First-principles data

Al3Ga5AsSb7 (space group Pmm2, no. 25), Cd_Al defect (site 2 of 3), on 1 of 6 sublattice sites by DFT-HSE06 (remark: doubtful: it includes the strain energy of another functional's geometry) => energy of substitution 1.15 eV
Rh2LaP2 (space group Fmmm, no. 69), Te_P defect (4-fold site), on 1 of 12 sublattice sites by PET-OMAD-S (machine-learned potential) => energy of substitution 1.97 eV
PbAgNa2Cl6 (space group R3, no. 146), F_Cl defect (site 2 of 2), on 1 of 24 sublattice sites by PET-MAD-S 1.6 (machine-learned potential) => energy of substitution -1.61 eV
AlTa4Ge (space group I422, no. 97), As_Ge defect, on 1 of 4 sublattice sites by DFT-PBEsol => energy of substitution -0.05 eV
Sr2ZnTe2F2 (space group P-4m2), Cl substituting for F (site 2 of 2), 1 in 8 by SevenNet-l3i5 (machine-learned potential) => energy of substitution 2.81 eV
Be4SeTe3 (space group P-4m2), S substituting for Te (site 1 of 2), 1 in 24 by r2SCAN+rVV10 (remark: doubtful: it includes the strain energy of another functional's geometry) => energy of substitution -1.22 eV
InSiTe3 (space group P-31m, no. 162), Bi_In defect, on 1 of 6 sublattice sites by mBEEF (remark: doubtful: it includes the strain energy of another functional's geometry) => energy of substitution 0.31 eV
Ti4Mg2CN (space group P-3m1, no. 164), B_C defect, on 1 of 4 sublattice sites by OFR2 (remark: doubtful: it includes the strain energy of another functional's geometry) => energy of substitution 1.51 eV
InRh4Sr2As3 (space group C222, no. 21), Pt_Rh defect (site 2 of 3), on 1 of 12 sublattice sites by DFT-r2SCAN => energy of substitution 0.34 eV
In3Al3PAs5 (space group Pm), Mg substituting for Al (next to 3 As and 1 P), 1 in 6 by DFT-PBEsol => energy of substitution 0.48 eV
zinc blende BN, Sn_B defect, on 1 of 27 sublattice sites by DFT-r2SCAN => energy of substitution 13.60 eV
U3Sb4 (space group I-43d), Zr substituting for U, 1 in 12 by PET-OMat-S (machine-learned potential) => energy of substitution -0.68 eV